DFT results

Crystal & Case & Method & Remark & Quadrupole coupling eQVzz/h of ¹⁷O [MHz] & Net spin on the atom (in its Voronoi cell) [electrons] \\
\hline
ferroelectric orthorhombic HfO2 & oxygen–zirconium complex (O_i–Zr_Hf), charge -1, spin 1/2, about C1 symmetry, nucleus: O with 3 Hf at 2.05 to 2.15 Å, 2.48 Å from the atom with the most spin & r2SCAN on HSE06 geometries & this charge is never the stable one; the electron may be partly the host's own & 1.79 & 0.035 \\